PBEsol predicts that a cadmium atom occupying a rhodium lattice site (site 1 of 2) in orthorhombic NbRh (Pmma) (sublattice concentration 1/12) has a substitution energy E_sub of 1.6 eV.
HSE06 gives a silver atom occupying a platinum lattice site (14-fold site) in tetragonal Pt3NiAl4 (P4/mmm) (sublattice concentration 1/12) a substitution energy E_sub of 1.7 eV.
r2SCAN predicts that an iodine atom occupying a chlorine lattice site (6-fold site) in tetragonal Cs2ScCl5 (P4/mmm) (sublattice concentration 1/20) has a substitution energy E_sub of 1.6 eV.
r2SCAN gives a rhenium atom occupying a niobium lattice site in AlB2-type niobium diboride (P6/mmm) (sublattice concentration 1/8) a substitution energy E_sub of 3.0 eV.
MACE-MPA-0 (machine-learned potential) predicts that a manganese atom occupying a tungsten lattice site in tetragonal NbWMo6 (P4/mmm) (sublattice concentration 1/4) has a substitution energy E_sub of 0.4 eV.
r2SCAN+D3(BJ) predicts that an iridium atom occupying a silicon lattice site in tetragonal Hf3Si2 (P4/mbm) (sublattice concentration 1/12) has a substitution energy E_sub of 0.9 eV.
r2SCAN gives an aluminum atom occupying a zinc lattice site (site 3 of 5) in tetragonal Ba2AgZn7 (P-4m2) (sublattice concentration 1/28) a substitution energy E_sub of -0.1 eV.
SevenNet-0 (machine-learned potential) gives an arsenic atom occupying a tellurium lattice site (site 1 of 4) in triclinic ordered CdS0.1Se0.5Te0.4 (P1) (sublattice concentration 1/8) a substitution energy E_sub of 1.0 eV.